formula  symmetry  functional  energy separation between the two highest valence bands [eV]
RuScH₃  No. 36  DFT (r2SCAN)  0.45
AlHg₂KSe₄  No. 23  r²SCAN+rVV10  0.23
LiBaHoS3  Cmcm  DFT (r2SCAN)  0.00
PdHgLi₂F₈  No. 65  DFT (r2SCAN)  0.65
Ba6TeSe3S2  C2/m  r²SCAN+rVV10  0.03
PbTlSeCl  No. 160  r²SCAN+rVV10  1.36
LiB₅O₉H₂  No. 14  DFT (r2SCAN)  0.00
PbCa₃Cl₈  No. 166  r²SCAN+rVV10  0.68
InBaF₅  No. 19  DFT (r2SCAN)  0.00
Bi₂NaRbCs₄  No. 187  r²SCAN+rVV10  0.16
GeSi₇O₁₆  No. 152  DFT (r2SCAN)  0.00
C₁₄H₈Cl₂N₂O₄  No. 2  r²SCAN+rVV10  0.03
TbSO₅H  No. 14  DFT (r2SCAN)  0.00
YZr3F15  C2/c  DFT (r2SCAN)  0.00
Pa₄Na₃RbO₁₂  No. 204  DFT (r2SCAN)  0.00
Be₈BaAs₆  No. 148  DFT (r2SCAN)  0.00
P₂S₇  No. 2  r²SCAN+rVV10  0.05
K3Sb7O9S3  P63  DFT (r2SCAN)  0.00
Ni₄Ti₃As₄  No. 121  DFT (r2SCAN)  0.00
PaBr₁₁  No. 2  r²SCAN+rVV10  0.01
NpTh₂Na₃N₆  No. 12  DFT (r2SCAN)  0.56
CeTl₂Cl₆  No. 14  r²SCAN+rVV10  0.00
BiSe₂ (bismuth diselenide)  No. 12  r²SCAN+rVV10  0.04
Ag₂Rb₄SbP  No. 38  r²SCAN+rVV10  0.26